Computed values

Ag2 Cd1 Ge1 S4 (Pmn2_1) was studied in r²SCAN, where its electronic contribution to the dielectric constant from r2SCAN equals 6.29.

As1 Co1 Na1 (P4/nmm) was studied in r²SCAN+rVV10, where its cell volume per atom equals 17.1 Å³/atom.

Within r²SCAN+rVV10, β-trisilicon tetranitride is found to have a theoretical density of 3.21 g/cm³, a formation energy with respect to competing phases of -519 meV/atom and an E_coh of 6.15 eV per atom. Measurements on it find a density of 3.198 g/cm³ (β, powder, X-ray density, X-ray diffraction). Measurements on Si3N4 (hexagonal) find a cohesive energy of 5.93 eV per atom (atomization energy from thermochemical data at 298 K).

Ag1 Os2 Pr5 (I4/mcm) was studied in PBEsol, where its modulus of elasticity in shear equals 12 GPa and its E equals 34 GPa.

Within r²SCAN, B2 Nd1 Ru2 (Fddd) is found to have an E_form of -0.59 eV per atom.

Ca2AuIn8 (P4/mmm) (temperature: 300) was studied in self-consistent phonons (a learned potential corrected by r²SCAN, on DFT's structure as the potential relaxed it when warm), where its lowest static mode wavenumber in the superlattice at 300 K from SCPH using an r2SCAN-corrected machine-learned force field equals -4 cm^-1, its SCPH static frequency of the lowest cell-doubling phonon at 300 K with an r2SCAN-corrected MLIP equals -4 cm^-1, its static frequency of the lowest-lying zone-centre optic mode at 300 K by SCPH with an interatomic potential corrected to the r2SCAN level equals 38 cm^-1, its anharmonicity measure σ including zero-point motion at 300 K from SCPH with an r2SCAN-corrected potential equals 0.30, its SCPH atomic volume at 300 K using an r2SCAN-corrected potential equals 25.77 Å³/atom and its SCPH phonon free energy at 300 K using a machine-learned potential corrected to r2SCAN equals -67.7 meV/atom.

Within HSE06, Bi2 S4 Sr3 Te2 (R-3m) is found to have a theoretical direct gap Eg^dir of 1.56 eV.

chalcopyrite ZnGeP2 (I-42d) was studied in Boltzmann equation in r²SCAN+rVV10, where its r2SCAN BTE coherent share of κ_lat at 300 K equals 0.48 %, its r2SCAN Boltzmann-transport lattice thermal conductivity anisotropy (highest/lowest direction) at 300 K equals 1.04, its minimum principal component of κph(300 K) from the BTE at the r²SCAN level equals 42.47 W m-1 K-1, its mean relative spectral width of the phonon modes at 300 K from Boltzmann transport theory at the r²SCAN level equals 0.66 % and its average lattice thermal conductivity at 300 K from the Boltzmann transport equation with r2SCAN equals 43.54 W m-1 K-1. As measured, ZnGeP2 (I-42d) has a thermal conductivity of 0.35 W/(cm K) (chalcopyrite, single crystal).